Relaxed structures from a DFT study of interstitial O near the interface of SiO2 on 4H-SiC(11-20)

They can include metastable forms and reference structures, such as a clean host or a free molecule. Learned potentials proposed many of the starting structures, and made any amorphous part.

A periodic cell (C80H4O58Si106, charge -1, net moment 1 μB), relaxed in r2SCAN:
248
Lattice="10.6618 0 0 0 10.0772 0 0.455 0.5969 26.1351" pbc="T T T"
C 2.821 2.141 0.546
C 8.107 2.083 0.538
C 6.4 9.498 0.634
Si 8.105 0.196 0.72
Si 4.585 5.176 0.72
C 4.576 7.057 0.682
Si 6.36 7.6 0.672
C 1.064 9.547 0.682
Si 1.016 2.709 0.81
Si 6.342 2.697 0.752
C 0.953 4.577 0.822
C 6.355 4.57 0.804
Si 9.941 5.343 0.805
C 10.055 7.206 0.766
Si 1.193 7.706 0.862
Si 9.033 2.71 2.136
Si 5.457 0.143 2.157
Si 0.148 0.197 2.194
Si 3.689 2.633 2.152
C 7.283 7.092 2.236
Si 9.059 7.766 2.246
C 9.03 9.653 2.23
C 5.464 2.024 2.255
C 0.139 2.074 2.311
C 3.7 4.536 2.251
C 9.034 4.605 2.279
Si 1.933 5.178 2.298
Si 7.259 5.204 2.302
Si 3.737 7.67 2.267
C 1.989 7.049 2.366
C 3.785 9.51 2.42
C 2.801 2.051 3.749
C 8.141 2.078 3.732
C 6.376 9.605 3.74
Si 2.789 0.166 3.78
Si 8.145 0.188 3.758
Si 1.024 2.683 3.816
Si 6.357 2.665 3.776
C 1.033 4.567 3.834
C 6.363 4.555 3.818
Si 4.591 5.171 3.788
Si 9.922 5.206 3.809
C 4.629 7.064 3.804
C 9.928 7.109 3.797
Si 1.047 7.723 3.82
Si 6.389 7.719 3.77
C 1.024 9.61 3.762
Si 0.14 0.169 5.308
Si 5.473 0.159 5.288
C 0.137 2.059 5.349
C 5.472 2.052 5.322
Si 3.693 2.673 5.293
Si 9.024 2.688 5.295
C 3.697 4.562 5.332
C 9.03 4.575 5.341
Si 1.925 5.202 5.346
Si 7.253 5.199 5.335
C 7.265 7.097 5.322
Si 3.711 7.716 5.317
Si 9.036 7.729 5.322
C 3.697 9.605 5.326
C 9.024 9.62 5.311
C 1.932 7.099 5.355
Si 8.136 0.17 6.844
C 2.803 2.058 6.846
C 8.134 2.064 6.847
Si 6.369 7.723 6.849
C 6.361 9.611 6.843
Si 2.806 0.165 6.854
Si 1.026 2.685 6.873
Si 6.357 2.682 6.856
C 1.033 4.574 6.885
C 6.363 4.571 6.874
Si 4.589 5.2 6.859
Si 9.92 5.207 6.866
C 4.595 7.095 6.858
C 9.924 7.104 6.866
Si 1.039 7.727 6.872
C 1.028 9.614 6.858
C 5.467 2.062 8.402
C 10.795 2.066 8.418
Si 3.689 2.684 8.381
Si 9.02 2.69 8.389
C 3.699 4.573 8.402
C 9.03 4.578 8.402
Si 1.924 5.207 8.412
Si 7.254 5.207 8.401
C 1.928 7.104 8.411
C 7.259 7.103 8.392
Si 3.704 7.723 8.385
Si 9.034 7.729 8.394
C 3.693 9.612 8.395
C 9.022 9.618 8.39
Si 5.469 10.244 8.383
Si 10.798 10.249 8.394
C 2.794 2.061 9.914
C 8.126 2.068 9.931
Si 6.351 2.689 9.943
C 6.368 4.578 9.945
Si 4.592 5.206 9.934
Si 9.923 5.211 9.931
C 4.599 7.099 9.914
C 9.93 7.107 9.933
Si 1.04 7.732 9.94
Si 6.374 7.73 9.923
C 1.02 9.623 9.94
C 6.353 9.619 9.928
Si 2.798 10.245 9.927
Si 8.13 10.249 9.924
Si 1.02 2.692 9.956
C 1.037 4.58 9.955
Si 3.675 2.685 11.443
Si 3.711 7.718 11.44
C 5.45 2.072 11.49
C 10.778 2.085 11.516
Si 9.008 2.696 11.466
C 3.703 4.568 11.472
C 9.04 4.584 11.467
Si 1.936 5.216 11.488
Si 7.263 5.212 11.474
C 1.935 7.109 11.473
C 7.285 7.11 11.456
Si 9.057 7.74 11.469
C 3.684 9.608 11.467
C 9.013 9.627 11.464
Si 5.449 10.257 11.463
Si 10.788 10.263 11.479
C 2.741 2.043 12.923
C 4.653 7.045 12.915
C 8.086 2.054 12.998
Si 6.334 2.698 13.046
C 6.383 4.58 13.031
Si 4.601 5.167 13.015
Si 9.954 5.239 12.982
C 9.958 7.122 13.018
Si 6.388 7.747 12.967
Si 1.078 7.751 13.024
C 1.004 9.626 13.015
C 6.31 9.638 12.997
Si 2.769 10.241 12.998
Si 8.088 10.234 12.995
Si 1.024 2.733 13.061
C 1.085 4.631 13.062
Si 3.57 2.607 14.449
Si 8.979 2.741 14.439
Si 3.859 7.693 14.411
C 9.039 4.621 14.489
Si 7.288 5.311 14.512
C 7.263 7.172 14.518
Si 9.024 7.71 14.544
C 3.724 9.535 14.489
C 8.992 9.566 14.477
Si 10.7 10.229 14.511
C 10.724 2.047 14.572
C 5.358 2.054 14.574
C 3.726 4.51 14.597
Si 1.995 5.338 14.614
C 2.077 7.221 14.55
Si 5.451 10.236 14.587
H 8.505 9.948 15.382
H 2.873 2.092 15.643
O 4.759 7.279 15.747
O 0.964 5.072 15.843
O 3.067 9.497 15.817
O 6.201 9.486 15.842
O 5.47 2.71 15.889
O 6.435 5.019 15.875
Si 10.016 5.316 15.933
O 9.699 6.928 15.871
O 0.566 9.492 15.868
O 8.46 2.337 15.956
O 0.353 2.448 15.969
Si 4.983 4.302 16.003
Si 6.294 7.839 15.99
Si 1.787 8.431 15.978
Si 9.702 2.792 16.932
O 9.605 4.41 17.227
O 4.329 4.656 17.42
O 1.651 7.656 17.373
O 6.923 7.527 17.451
O 9.73 1.996 18.294
Si 7.125 8.19 18.936
Si 4.534 4.306 18.983
Si 1.705 7.861 18.976
O 8.568 8.942 18.986
O 5.811 9.127 19.14
O 4.136 2.777 19.222
O 3.288 8.082 19.249
O 6.093 4.449 19.355
O 0.591 8.981 19.362
O 3.624 10.461 19.731
O 1.357 6.543 19.845
Si 9.316 2.153 19.852
O 3.642 5.271 19.891
Si 4.38 9.076 19.902
O 7.759 2.523 19.968
Si 9.795 9.269 20.024
O 1.745 2.237 20.108
Si 3.299 1.851 20.234
O 7.149 7.144 20.153
O 9.654 0.724 20.487
O 10.139 3.301 20.604
Si 6.893 3.734 20.576
Si 2.406 5.757 20.813
Si 0.943 3.084 21.253
O 7.762 4.897 21.266
O 9.664 8.447 21.398
O 4.64 8.661 21.438
O 1.629 4.528 21.457
Si 7.143 6.351 21.565
O 5.902 3.199 21.695
O 3.694 1.975 21.786
O 3.006 6.68 22.003
O 5.62 6.316 22.127
Si 4.418 7.373 22.397
O 0.969 2.265 22.606
Si 4.993 2.305 22.672
O 8.051 6.999 22.724
Si 8.907 8.36 22.82
O 5.786 0.958 23.051
O 7.883 9.565 23.125
Si 7.108 0.659 23.941
O 4.455 7.865 23.93
O 8.016 1.989 23.954
O 4.639 3.152 23.983
O 10.163 3.483 24.04
O 10.035 8.222 23.973
Si 1.083 2.757 24.19
O 2.162 4.053 24.35
O 2.339 1.559 24.447
O 7.701 4.516 24.423
Si 8.746 3.224 24.723
Si 3.599 3.749 25.068
Si 3.999 8.332 25.405
Si 10.195 8.893 25.424
O 6.443 10.435 25.411
O 4.283 5.174 25.534
Si 7.824 5.743 25.5
O 7.492 7.379 25.492
O 0.826 9.879 25.51
O 3.95 9.949 25.548
O 9.06 10.042 25.535
H 6.015 2.862 25.732
O 9.437 5.616 25.683
O 2.494 7.751 25.696
O 0.625 2.529 25.824
Si 2.854 1.041 25.889
H 1.912 5.54 26.061

A periodic cell (C80H4O58Si106), relaxed in r2SCAN:
248
Lattice="10.6618 0 0 0 10.0772 0 0.455 0.5969 26.1351" pbc="T T T"
C 1.32 9.324 0.228
Si 2.957 0.102 0.429
C 8.144 2.111 0.523
C 2.84 2.039 0.555
C 6.492 9.517 0.598
Si 8.199 0.201 0.717
Si 4.613 5.16 0.733
C 4.62 7.037 0.673
C 10.117 7.235 0.713
Si 6.392 7.62 0.66
Si 1.016 2.576 0.782
Si 6.366 2.71 0.765
C 0.949 4.49 0.799
C 6.374 4.58 0.823
Si 9.948 5.349 0.794
Si 1.283 7.535 0.763
O 0.379 10.008 0.949
Si 5.469 0.144 2.148
C 3.674 9.608 2.128
Si 3.707 2.65 2.169
Si 9.014 2.759 2.158
C 3.701 4.537 2.24
C 7.303 7.118 2.224
Si 3.748 7.705 2.228
Si 9.085 7.789 2.232
C 5.477 2.032 2.252
C 0.1 2.117 2.336
C 9.038 4.644 2.282
Si 1.932 5.152 2.293
Si 7.265 5.236 2.314
C 2.005 7.039 2.346
C 8.946 9.667 2.327
Si 10.645 0.275 2.454
Si 2.8 0.177 3.712
C 2.797 2.067 3.732
C 8.123 2.099 3.741
C 6.318 9.617 3.747
Si 8.068 0.202 3.809
Si 1.022 2.72 3.827
Si 6.348 2.691 3.787
C 1.034 4.589 3.836
C 6.356 4.581 3.816
Si 4.585 5.201 3.783
Si 9.923 5.228 3.818
C 4.62 7.101 3.769
C 9.931 7.125 3.786
Si 1.045 7.724 3.806
Si 6.388 7.736 3.764
C 1.024 9.618 3.796
Si 0.131 0.179 5.35
Si 5.444 0.175 5.294
C 0.131 2.072 5.346
C 5.46 2.069 5.321
Si 3.686 2.691 5.293
Si 9.016 2.705 5.305
C 3.693 4.581 5.321
C 9.026 4.592 5.339
Si 7.248 5.217 5.34
C 1.929 7.115 5.342
C 7.26 7.113 5.312
Si 3.705 7.734 5.302
Si 9.03 7.746 5.321
C 3.674 9.622 5.278
C 9.006 9.638 5.326
Si 1.924 5.223 5.351
Si 2.795 0.176 6.835
C 2.795 2.071 6.836
C 8.125 2.077 6.85
C 4.587 7.111 6.841
Si 6.362 7.737 6.845
C 6.345 9.626 6.838
Si 8.123 0.183 6.861
Si 1.02 2.699 6.879
Si 6.348 2.696 6.861
C 1.028 4.588 6.881
C 6.357 4.585 6.871
Si 4.583 5.215 6.857
Si 9.915 5.221 6.871
C 9.919 7.117 6.859
Si 1.033 7.736 6.871
C 1.019 9.624 6.872
C 5.459 2.072 8.399
C 10.789 2.076 8.418
Si 3.682 2.694 8.38
Si 9.013 2.7 8.396
C 3.693 4.583 8.395
C 9.024 4.588 8.401
Si 1.919 5.217 8.414
Si 7.248 5.218 8.402
C 1.922 7.112 8.403
C 7.252 7.113 8.383
Si 3.698 7.734 8.377
Si 9.027 7.739 8.395
C 3.683 9.622 8.376
C 9.012 9.628 8.396
Si 5.459 10.254 8.384
Si 10.789 10.259 8.409
C 2.788 2.067 9.909
C 8.12 2.074 9.934
Si 6.344 2.696 9.945
C 6.361 4.584 9.94
Si 4.586 5.212 9.932
Si 9.918 5.218 9.933
C 4.592 7.106 9.903
C 9.924 7.113 9.928
Si 1.033 7.738 9.938
Si 6.367 7.736 9.918
C 1.013 9.63 9.944
C 6.345 9.626 9.924
Si 2.791 10.251 9.921
Si 8.122 10.256 9.931
Si 1.014 2.699 9.962
C 1.031 4.586 9.953
Si 3.669 2.688 11.442
C 7.28 7.112 11.445
Si 3.704 7.721 11.433
C 5.445 2.074 11.488
C 10.773 2.088 11.522
Si 9.003 2.699 11.473
C 3.697 4.57 11.468
C 9.035 4.587 11.466
Si 1.93 5.218 11.488
Si 7.258 5.215 11.472
C 1.929 7.112 11.467
Si 9.051 7.743 11.468
C 3.677 9.611 11.46
C 9.006 9.63 11.466
Si 5.442 10.259 11.462
Si 10.782 10.266 11.487
C 2.735 2.042 12.922
C 4.649 7.043 12.904
C 8.084 2.055 13.005
Si 6.331 2.695 13.046
C 6.378 4.578 13.027
Si 4.597 5.166 13.012
Si 9.95 5.238 12.982
C 9.953 7.121 13.013
Si 6.383 7.746 12.956
Si 1.072 7.751 13.02
C 0.997 9.627 13.021
C 6.305 9.636 12.994
Si 2.763 10.24 12.996
Si 8.083 10.234 12.999
Si 1.018 2.732 13.073
C 1.081 4.629 13.06
Si 3.566 2.6 14.447
Si 3.854 7.687 14.402
Si 8.973 2.737 14.454
C 9.035 4.617 14.491
Si 7.285 5.306 14.506
C 2.073 7.213 14.538
C 7.261 7.166 14.5
Si 9.02 7.708 14.539
C 3.719 9.529 14.485
C 8.986 9.564 14.481
Si 10.696 10.224 14.525
C 5.354 2.045 14.571
C 10.719 2.043 14.597
C 3.724 4.504 14.597
Si 1.991 5.333 14.611
Si 5.446 10.228 14.585
H 8.496 9.941 15.386
H 2.869 2.087 15.641
O 4.754 7.266 15.737
O 0.959 5.061 15.84
O 3.058 9.486 15.813
O 6.196 9.471 15.84
O 5.472 2.697 15.885
O 6.432 5.014 15.869
Si 10.013 5.316 15.931
O 9.697 6.927 15.866
O 0.559 9.472 15.878
O 8.447 2.343 15.974
O 0.337 2.434 16.005
Si 4.986 4.288 15.997
Si 6.291 7.823 15.964
Si 1.783 8.413 15.967
Si 9.681 2.802 16.956
O 9.6 4.423 17.234
O 1.662 7.603 17.347
O 4.345 4.606 17.431
O 6.947 7.48 17.407
O 9.68 2.045 18.347
Si 1.731 7.773 18.948
Si 7.169 8.115 18.891
O 8.608 8.873 18.947
Si 4.546 4.245 18.985
O 5.856 9.041 19.134
O 3.313 7.995 19.224
O 4.017 2.764 19.269
O 6.115 4.293 19.347
O 0.633 8.898 19.358
O 3.691 10.389 19.638
O 1.384 6.446 19.816
Si 9.309 2.075 19.916
O 3.72 5.267 19.894
Si 4.412 8.99 19.856
Si 9.829 9.179 19.993
O 7.752 2.401 20.143
O 7.211 7.043 20.087
Si 3.304 1.718 20.244
O 1.716 1.985 20.244
O 9.691 0.628 20.474
Si 6.881 3.662 20.629
O 10.155 3.172 20.74
Si 2.444 5.681 20.784
Si 0.984 2.961 21.304
O 7.775 4.829 21.282
O 1.714 4.394 21.404
O 9.686 8.343 21.359
O 4.628 8.602 21.411
Si 7.157 6.297 21.517
O 5.815 3.242 21.746
O 3.734 1.767 21.798
O 5.618 6.233 22.018
O 3 6.601 22.002
Si 4.433 7.287 22.336
Si 5.015 2.2 22.661
O 7.996 7.001 22.698
O 1.03 2.297 22.788
Si 8.936 8.306 22.785
O 5.94 0.933 22.978
O 8.031 9.592 23.12
Si 7.242 0.686 23.9
O 8.144 2.038 23.9
O 4.557 7.735 23.877
O 10.042 8.135 23.945
O 4.545 2.876 24.039
O 10.071 3.817 24.022
Si 0.887 3.171 24.139
O 2.258 4.053 24.312
O 7.62 4.56 24.435
Si 8.69 3.314 24.735
Si 3.651 3.668 25.111
O 1.184 9.68 25.069
Si 4.095 8.217 25.334
Si 10.379 8.922 25.303
O 4.122 9.86 25.383
O 6.583 10.514 25.376
O 4.368 5.066 25.542
Si 7.797 5.785 25.512
O 7.488 7.407 25.465
O 0.778 2.481 25.596
O 2.632 7.522 25.649
O 9.313 10.122 25.551
H 6.047 2.88 25.734
O 9.405 5.638 25.697
H 1.932 5.462 26.055

A periodic cell (C80H4O58Si106), relaxed in r2SCAN:
248
Lattice="10.6618 0 0 0 10.0772 0 0.455 0.5969 26.1351" pbc="T T T"
Si 3.22 0.337 0.549
C 8.123 2.096 0.521
C 3.035 2.244 0.519
Si 8.103 0.191 0.733
Si 4.594 5.222 0.719
C 4.569 7.096 0.661
Si 6.355 7.628 0.677
C 0.758 9.399 0.72
C 6.409 9.525 0.654
O 1.627 0.366 0.758
Si 1.109 2.534 0.756
Si 6.353 2.716 0.773
C 0.954 4.48 0.8
C 6.343 4.588 0.822
Si 9.926 5.283 0.807
C 10.015 7.148 0.751
Si 1.149 7.603 0.862
Si 9.031 2.709 2.14
Si 5.504 0.154 2.227
C 0.116 2.016 2.248
Si 3.76 2.734 2.186
C 3.712 4.595 2.249
C 7.255 7.092 2.24
Si 3.733 7.728 2.239
C 3.755 9.63 2.188
Si 10.65 0.132 2.27
C 5.502 2.045 2.28
C 9.022 4.593 2.289
Si 1.922 5.155 2.288
Si 7.249 5.21 2.319
Si 9.024 7.737 2.252
C 8.916 9.622 2.287
C 1.989 7.039 2.358
Si 2.8 0.18 3.707
C 2.807 2.072 3.709
C 8.143 2.076 3.738
C 1.017 9.598 3.741
Si 8.1 0.185 3.809
Si 1.014 2.666 3.776
Si 6.37 2.686 3.804
C 1.022 4.552 3.816
C 6.354 4.574 3.829
Si 4.587 5.218 3.794
Si 9.914 5.198 3.815
C 4.608 7.112 3.781
C 9.914 7.1 3.792
Si 1.035 7.712 3.816
Si 6.377 7.728 3.786
C 6.354 9.609 3.783
Si 0.138 0.161 5.309
Si 5.448 0.167 5.309
C 0.139 2.052 5.322
C 5.464 2.059 5.325
Si 3.687 2.684 5.285
Si 9.026 2.686 5.301
C 3.69 4.575 5.318
C 9.024 4.573 5.342
Si 1.914 5.197 5.339
Si 7.249 5.205 5.348
C 1.919 7.094 5.345
C 7.256 7.099 5.324
Si 3.692 7.73 5.309
Si 9.027 7.726 5.328
C 3.669 9.619 5.28
C 9.019 9.617 5.322
Si 2.793 0.167 6.833
C 2.797 2.061 6.83
C 8.128 2.062 6.845
C 4.582 7.102 6.843
C 6.347 9.613 6.846
Si 8.127 0.168 6.855
Si 1.021 2.682 6.862
Si 6.35 2.684 6.864
C 1.025 4.57 6.875
C 6.354 4.574 6.875
Si 4.579 5.205 6.858
Si 9.913 5.204 6.871
C 9.915 7.1 6.864
Si 1.029 7.722 6.871
Si 6.358 7.726 6.853
C 1.02 9.611 6.852
C 5.459 2.061 8.401
C 10.789 2.062 8.406
Si 3.682 2.683 8.376
Si 9.014 2.686 8.392
C 3.691 4.572 8.394
C 9.022 4.575 8.401
Si 1.916 5.203 8.408
Si 7.246 5.205 8.405
C 1.919 7.1 8.402
C 7.249 7.1 8.389
Si 3.694 7.723 8.379
Si 9.024 7.726 8.397
C 3.682 9.612 8.376
C 9.012 9.614 8.392
Si 5.458 10.243 8.388
Si 10.789 10.245 8.394
C 2.787 2.056 9.905
C 8.119 2.062 9.932
Si 6.344 2.685 9.946
C 1.029 4.574 9.948
C 6.359 4.573 9.943
Si 4.583 5.201 9.931
Si 9.916 5.206 9.932
C 4.589 7.095 9.904
C 9.921 7.101 9.93
Si 1.031 7.726 9.937
Si 6.364 7.725 9.922
C 1.011 9.618 9.935
C 6.344 9.614 9.928
Si 2.789 10.24 9.919
Si 8.121 10.244 9.928
Si 1.013 2.686 9.952
Si 3.668 2.677 11.439
C 7.278 7.102 11.449
Si 3.702 7.711 11.434
C 5.444 2.064 11.489
C 10.772 2.077 11.513
Si 9.002 2.689 11.471
C 3.694 4.559 11.465
C 9.033 4.576 11.466
Si 1.928 5.207 11.484
Si 7.255 5.205 11.473
C 1.927 7.101 11.466
Si 9.048 7.732 11.469
C 3.675 9.601 11.459
C 9.005 9.619 11.464
Si 5.44 10.249 11.464
Si 10.78 10.255 11.479
C 2.734 2.032 12.918
C 4.646 7.034 12.905
C 8.082 2.045 13.005
Si 6.328 2.686 13.048
C 6.376 4.568 13.028
Si 4.594 5.157 13.009
Si 9.947 5.228 12.982
C 9.95 7.111 13.014
Si 1.069 7.741 13.018
Si 6.38 7.737 12.96
C 0.996 9.617 13.014
C 6.302 9.627 12.997
Si 2.762 10.23 12.995
Si 8.081 10.225 12.997
Si 1.017 2.723 13.062
C 1.078 4.62 13.057
Si 3.563 2.591 14.445
Si 3.851 7.678 14.403
Si 8.974 2.728 14.453
C 9.033 4.608 14.492
Si 7.282 5.297 14.507
C 2.07 7.206 14.54
C 7.258 7.157 14.505
Si 9.017 7.7 14.539
C 3.718 9.52 14.487
C 8.985 9.556 14.477
Si 10.694 10.217 14.515
C 5.352 2.038 14.576
C 10.721 2.036 14.581
C 3.719 4.496 14.59
Si 1.988 5.325 14.607
Si 5.445 10.219 14.59
H 8.496 9.935 15.383
H 2.864 2.078 15.637
O 4.751 7.256 15.739
O 0.958 5.059 15.838
O 3.058 9.476 15.815
O 6.194 9.459 15.845
O 5.462 2.694 15.89
O 6.426 5.005 15.87
Si 10.012 5.311 15.93
O 9.694 6.921 15.867
O 0.558 9.473 15.87
O 8.466 2.328 15.98
O 0.356 2.434 15.982
Si 4.976 4.287 15.992
Si 6.288 7.811 15.972
Si 1.778 8.41 15.966
Si 9.71 2.793 16.945
O 9.608 4.412 17.233
O 4.316 4.632 17.412
O 6.934 7.461 17.42
O 1.639 7.616 17.355
O 9.761 2.033 18.335
Si 7.139 8.109 18.902
Si 4.524 4.322 18.976
Si 1.692 7.817 18.952
O 8.575 8.87 18.966
O 5.833 9.044 19.112
O 3.257 8.101 19.235
O 3.932 2.88 19.31
O 6.099 4.336 19.307
O 0.583 8.928 19.36
O 3.783 10.486 19.639
O 1.371 6.487 19.826
Si 9.333 2.107 19.888
O 3.756 5.402 19.875
Si 4.403 9.041 19.857
O 7.779 2.474 20.035
Si 9.786 9.207 20.008
O 7.149 7.07 20.129
Si 3.297 1.771 20.265
O 1.696 1.951 20.259
O 9.643 0.657 20.483
Si 6.882 3.691 20.568
O 10.167 3.203 20.728
Si 2.454 5.731 20.773
Si 0.995 2.98 21.291
O 1.768 4.396 21.343
O 7.728 4.854 21.286
O 9.652 8.386 21.386
O 4.613 8.637 21.408
Si 7.115 6.317 21.558
O 5.835 3.192 21.662
O 3.702 1.823 21.828
O 2.975 6.639 22.017
O 5.592 6.295 22.122
Si 4.39 7.355 22.372
Si 5.011 2.251 22.654
O 8.005 6.987 22.723
O 1.045 2.345 22.783
Si 8.898 8.322 22.806
O 5.871 0.959 23.046
O 7.933 9.567 23.148
O 8.103 2.008 23.943
O 4.426 7.881 23.897
Si 7.177 0.672 23.956
O 4.597 3.058 23.976
O 10.04 3.799 23.998
O 10.021 8.162 23.961
Si 0.886 3.216 24.133
O 2.255 4.11 24.306
O 7.591 4.548 24.438
Si 8.671 3.304 24.738
Si 3.699 3.82 25.066
Si 3.983 8.325 25.374
Si 10.179 8.855 25.397
O 6.454 10.504 25.426
O 4.352 5.258 25.469
Si 7.777 5.774 25.515
O 7.479 7.407 25.491
O 0.817 9.846 25.468
O 3.913 9.968 25.462
O 0.781 2.523 25.581
O 9.06 10.02 25.557
H 6.036 2.875 25.748
O 9.382 5.583 25.7
O 2.486 7.735 25.684
H 1.913 5.49 26.058

A periodic cell (C80H4O58Si106, charge +1, net moment 1 μB), relaxed in r2SCAN:
248
Lattice="10.6618 0 0 0 10.0772 0 0.455 0.5969 26.1351" pbc="T T T"
C 1.251 9.391 0.188
Si 2.992 0.111 0.475
C 8.141 2.111 0.521
C 2.839 2.031 0.556
C 6.486 9.514 0.596
Si 8.185 0.209 0.718
Si 4.613 5.158 0.725
C 4.615 7.043 0.662
C 10.112 7.236 0.707
Si 6.395 7.619 0.66
Si 1.02 2.595 0.769
Si 6.362 2.713 0.76
C 0.952 4.504 0.788
C 6.374 4.583 0.815
Si 9.937 5.334 0.792
Si 1.264 7.471 0.771
O 0.358 9.99 0.936
C 3.678 9.605 2.137
Si 5.48 0.148 2.154
C 5.479 2.034 2.249
Si 3.712 2.651 2.18
Si 9.009 2.755 2.155
C 3.702 4.54 2.234
C 7.302 7.115 2.221
Si 3.76 7.702 2.229
Si 9.075 7.785 2.246
C 0.109 2.115 2.316
C 9.039 4.64 2.278
Si 1.936 5.147 2.293
Si 7.262 5.232 2.312
C 2.007 7.054 2.341
C 8.954 9.666 2.318
Si 10.643 0.287 2.482
Si 2.806 0.181 3.729
C 2.801 2.068 3.732
C 8.128 2.098 3.735
C 6.324 9.616 3.743
Si 8.073 0.202 3.816
Si 1.029 2.72 3.828
Si 6.351 2.691 3.791
C 1.036 4.593 3.828
C 6.359 4.581 3.812
Si 4.589 5.199 3.788
Si 9.921 5.226 3.821
C 4.622 7.1 3.766
C 9.932 7.124 3.783
Si 1.042 7.727 3.817
Si 6.39 7.734 3.77
C 1.029 9.62 3.791
Si 5.449 0.176 5.302
C 0.135 2.074 5.339
C 5.465 2.069 5.318
Si 3.691 2.692 5.302
Si 9.018 2.706 5.31
C 3.695 4.582 5.319
C 9.028 4.592 5.336
Si 7.25 5.217 5.345
C 1.931 7.115 5.338
C 7.262 7.113 5.311
Si 3.708 7.734 5.308
Si 9.03 7.745 5.329
C 3.679 9.622 5.278
C 9.009 9.638 5.324
Si 0.132 0.183 5.36
Si 1.927 5.222 5.356
Si 2.799 0.178 6.843
C 2.799 2.072 6.835
C 8.129 2.078 6.847
C 4.589 7.111 6.839
C 6.348 9.626 6.837
Si 8.125 0.184 6.867
Si 1.024 2.701 6.883
Si 6.352 2.697 6.867
C 1.031 4.589 6.877
C 6.36 4.586 6.869
Si 4.586 5.215 6.864
Si 9.917 5.221 6.876
C 9.921 7.117 6.856
Si 1.035 7.736 6.877
Si 6.364 7.738 6.852
C 1.023 9.624 6.87
C 5.462 2.073 8.398
C 10.792 2.076 8.415
Si 3.686 2.695 8.386
Si 9.016 2.701 8.401
C 3.695 4.584 8.394
C 9.026 4.589 8.399
Si 1.921 5.217 8.418
Si 7.251 5.218 8.408
C 1.924 7.113 8.401
C 7.254 7.114 8.382
Si 3.7 7.734 8.383
Si 9.028 7.74 8.4
C 3.686 9.623 8.376
C 9.015 9.629 8.395
Si 5.462 10.256 8.39
Si 10.791 10.26 8.414
C 2.791 2.067 9.909
C 8.123 2.075 9.933
C 6.364 4.585 9.94
Si 4.588 5.213 9.937
Si 9.92 5.219 9.937
C 4.594 7.107 9.902
C 9.925 7.114 9.927
Si 1.035 7.739 9.943
Si 6.368 7.737 9.923
C 1.015 9.63 9.943
C 6.347 9.627 9.924
Si 2.793 10.252 9.927
Si 8.124 10.257 9.936
Si 1.017 2.7 9.966
Si 6.347 2.697 9.95
C 1.033 4.587 9.951
Si 3.671 2.689 11.447
C 7.282 7.113 11.446
Si 3.705 7.722 11.437
C 5.447 2.075 11.488
C 10.776 2.089 11.521
Si 9.006 2.701 11.477
C 3.699 4.571 11.468
C 9.037 4.588 11.466
Si 1.932 5.219 11.492
Si 7.26 5.216 11.477
C 1.931 7.113 11.466
Si 9.052 7.744 11.472
C 3.679 9.612 11.46
C 9.008 9.631 11.466
Si 5.444 10.261 11.467
Si 10.783 10.267 11.491
C 2.737 2.043 12.922
C 4.65 7.044 12.904
C 8.087 2.056 13.005
Si 6.333 2.697 13.05
C 6.38 4.579 13.028
Si 4.599 5.167 13.016
Si 9.951 5.24 12.986
C 9.954 7.122 13.013
Si 6.385 7.747 12.959
Si 1.073 7.752 13.022
C 0.999 9.628 13.022
C 6.306 9.638 12.995
Si 2.765 10.242 13
Si 8.085 10.236 13.003
Si 1.021 2.734 13.076
C 1.082 4.63 13.06
Si 3.855 7.688 14.403
Si 3.568 2.601 14.451
Si 8.975 2.739 14.456
C 9.037 4.618 14.492
Si 7.286 5.307 14.509
C 2.074 7.214 14.537
C 7.262 7.167 14.502
Si 9.021 7.71 14.542
C 3.721 9.53 14.487
C 8.988 9.566 14.482
Si 10.697 10.225 14.528
C 5.357 2.047 14.574
C 10.722 2.044 14.598
C 3.724 4.506 14.598
Si 1.992 5.334 14.614
Si 5.448 10.23 14.589
H 8.496 9.943 15.387
H 2.868 2.086 15.642
O 4.754 7.265 15.737
O 0.96 5.063 15.841
O 3.06 9.486 15.814
O 6.197 9.471 15.842
O 5.471 2.7 15.888
O 6.432 5.016 15.872
Si 10.014 5.318 15.934
O 9.698 6.929 15.868
O 0.56 9.472 15.88
O 8.45 2.343 15.976
O 0.34 2.437 16.005
Si 4.986 4.291 15.999
Si 6.29 7.823 15.965
Si 1.785 8.414 15.966
Si 9.685 2.804 16.955
O 9.602 4.424 17.237
O 1.667 7.6 17.346
O 4.343 4.609 17.435
O 6.939 7.479 17.413
O 9.687 2.046 18.348
Si 1.734 7.762 18.944
Si 7.162 8.123 18.888
O 8.606 8.874 18.945
Si 4.544 4.229 18.982
O 5.851 9.054 19.133
O 4.059 2.727 19.246
O 3.321 7.962 19.229
O 6.11 4.306 19.358
O 0.64 8.892 19.358
O 3.642 10.364 19.641
O 1.378 6.439 19.818
Si 4.403 8.983 19.846
Si 9.308 2.072 19.912
O 3.695 5.212 19.916
Si 9.833 9.18 19.978
O 7.75 2.398 20.14
O 7.202 7.061 20.098
Si 3.304 1.715 20.222
O 1.724 2.028 20.227
O 9.696 0.625 20.473
Si 6.885 3.663 20.624
O 10.143 3.166 20.753
Si 2.429 5.673 20.792
Si 0.977 2.97 21.302
O 7.777 4.831 21.281
O 9.687 8.342 21.351
O 4.63 8.605 21.406
O 1.679 4.412 21.451
Si 7.155 6.296 21.514
O 3.733 1.769 21.781
O 5.833 3.239 21.759
O 5.62 6.234 22.035
O 3 6.599 22.004
Si 4.431 7.29 22.322
Si 5.013 2.193 22.642
O 8 6.992 22.704
O 1.03 2.283 22.786
Si 8.932 8.3 22.764
O 5.922 0.915 22.976
O 8.033 9.581 23.135
Si 7.224 0.673 23.891
O 8.129 2.023 23.91
O 4.545 7.754 23.871
O 10.052 8.135 23.93
O 4.541 2.859 24.033
O 10.069 3.805 24.036
Si 0.884 3.159 24.13
O 2.251 4.046 24.324
O 7.619 4.557 24.432
Si 8.68 3.304 24.727
Si 3.655 3.658 25.095
O 1.174 9.678 25.102
Si 4.104 8.232 25.323
Si 10.325 8.896 25.301
O 4.067 9.882 25.389
O 6.561 10.491 25.373
O 4.357 5.06 25.542
Si 7.795 5.787 25.499
O 7.495 7.414 25.465
O 0.787 2.464 25.596
O 2.615 7.574 25.638
O 9.314 10.126 25.555
H 6.047 2.876 25.73
O 9.406 5.654 25.685
H 1.93 5.464 26.036
